1. WTiO5 [Amm2]: PBE (remark: doubtful: it includes the strain energy of another functional's geometry) energy of formation -2.44 eV per atom
2. zinc-blende ZrC [F-43m]: r²SCAN energy of formation -0.46 eV per atom [measured: ZrC (NaCl type, Fm-3m): formation enthalpy = -44 kcal/mol (298 K)]
3. NbSSe [P3m1]: LDA energy of formation -1.16 eV per atom
4. 15R-silicon carbide: MACE-MPA-0 (machine-learned potential) energy of formation -0.28 eV per atom [measured: formation enthalpy = -65.6 kJ/mol, or -0.34 eV/atom (15R, 298 K)]
5. AlCuC2O6 [R-3]: PBEsol energy of formation -1.61 eV per atom
6. Au3In4Sn2 [P-3m1], P-3m1 order with 67% unlike pairs: r²SCAN energy of formation -0.23 eV per atom
7. ordered Sn0.5Si0.5O2 [C2221]: PBEsol (remark: doubtful) energy of formation -2.11 eV per atom
8. Hg3Ba3As2P [P-6]: PET-OMat-S (machine-learned potential) energy of formation -0.65 eV per atom
9. Zr3Ge3N8 [R3]: PET-MAD-S 1.6 (machine-learned potential) energy of formation -0.80 eV per atom
10. ordered Mo0.5W0.5 [P4/mmm]: PET-OMat-S (machine-learned potential) energy of formation 0.36 eV per atom
11. Al3AsSb2 [Cc]: SCAN (remark: doubtful: it includes the strain energy of another functional's geometry) energy of formation -0.32 eV per atom
12. WNbS2Te2 [P-6m2]: SCAN (remark: doubtful: it includes the strain energy of another functional's geometry) energy of formation -0.59 eV per atom